DFT results

Li1 Rb2 S4 V1 (Fddd, No. 70), Ti$_\text{V}$ center, site fraction 1/4; DD-r2SCANH (remark: doubtful: the run may have ended in a false, metastable or unconverged electronic or spin state); calculated largest energy gap near the Fermi level: 2.814 eV; net spin magnetisation per cell: 0.000 μ_B; maximum spin magnetic moment on a single atom: 0.099 μ_B